crystal & system & method & lowest optical phonon at the zone centre (negative if imaginary) [cm⁻¹] & mean lattice thermal conductivity at 300 K [W/(m K)] & lattice thermal conductivity across the c axis at 300 K [W/(m K)] & lattice thermal conductivity along the c axis at 300 K [W/(m K)] & mean lattice thermal conductivity at 300 K with a single isotope of each element [W/(m K)] & experiment \\
\hline
wulfenite (PbMoO4) & pressure: 9 GPa & DFT-PBEsol & 58.42 & 2.430 & 2.543 & 2.204 & 2.436 & PbMoO4 (I41/a) at ambient pressure: thermal conductivity = 1.5 W/(m K) (same along a and c), thermal conductivity = 1.5 W/(m K) (along c); PbMoO4 (scheelite, I41/a) at ambient pressure: thermal conductivity = 1.5 W/(m K) (single crystal, 298 K) \\